DFT results

Crystal & Case & Method & Remark & Electron work function [eV] \\
\hline
C & sheet & DFT-LDA & - & 4.5 \\
VSSe & sheet, +0.5% biaxial strain in its plane & DFT (PBE) & - & 5.2 \\
PdBr2 & two-dimensional structure, on the lattice of NiBr2 & HSE06 hybrid DFT & doubtful: this k-mesh is coarse for a metal & 5.7 \\
VTe2 & two-dimensional structure, on the lattice of CrTe2 & DFT (PBE) & - & 4.8 \\
WReS4 & two-dimensional structure & DFT (PBEsol) & - & 4.4 \\
WMoTe2S2 & sheet, +4.8% biaxial strain in its plane & r2SCAN meta-GGA & - & 5.2 \\
ZrTiSnTe6 & two-dimensional structure & HSE06 hybrid DFT & doubtful: this k-mesh is coarse for a metal & 5.0 \\
TiMoSeTe3 & two-dimensional structure, on the lattice of WMoSeTe3 & DFT (PBEsol) & doubtful & 5.1 \\